{"formula": "orthorhombic Al2B5N4P3", "sg": "Imm2, no. 44", "xc": "GGA-PBEsol", "density of states within about 0.4 eV of the Fermi level [states/eV per atom]": 0.180}
{"formula": "triclinic C26H26S2", "sg": "P-1, no. 2", "xc": "rVV10", "remark": "doubtful", "mean electron mass [m_e]": 3.28}
{"formula": "tetragonal ordered In0.8Ga0.2N", "sg": "I-4, no. 82", "xc": "r2SCAN meta-GGA", "volume [Å³/atom]": 14.7}
{"formula": "orthorhombic zirconium(IV) selenide (ZrSe2)", "sg": "Pca21, no. 29", "xc": "GGA-PBEsol", "remark": "without LO-TO splitting", "top optical phonon [cm-1]": 245}
{"formula": "hexagonal CsCuSe", "sg": "P63/mmc, no. 194", "xc": "GGA-PBEsol", "calculated smallest direct gap [eV]": 0.332}
{"formula": "V7Rh", "sg": "I4/mmm", "xc": "MACE-MPA-0 (machine-learned potential)", "energy of formation [eV/atom]": -0.16}
{"formula": "orthorhombic Ni3Cu2Ga", "sg": "Cmmm, no. 65", "case": "ε_[001] = +2%, uniaxial", "xc": "GGA-PBEsol", "density of states within about 0.2 eV of the Fermi level [states/eV per atom]": 0.585, "energy relative to the unstrained cell [meV/atom]": 0.987, "uniaxial stress, positive in tension [GPa]": 1.442}
{"formula": "orthorhombic Sr4TaVN2O6", "sg": "Amm2, no. 38", "xc": "GGA-PBEsol", "remark": "doubtful", "mean electron mass [m_e]": 0.97}
{"formula": "Pb7SnS6Se2", "sg": "P2/m", "xc": "TM", "remark": "doubtful: it includes the strain energy of another functional's geometry", "energy of formation [eV/atom]": -0.57}
{"formula": "tetragonal Ru4IrCoSi2", "sg": "P-4m2, no. 115", "xc": "PET-OMat-S (machine-learned potential)", "volume [Å³/atom]": 13.5}
{"formula": "Ag2CdGeSeTe3", "sg": "Aem2", "case": "Cm order with 42% unlike pairs", "xc": "PET-OMat-S (machine-learned potential)", "energy of formation [eV/atom]": -0.21}
{"formula": "EuLi4P3", "sg": "P4/mmm", "xc": "r2SCAN meta-GGA", "energy of formation [eV/atom]": -0.93}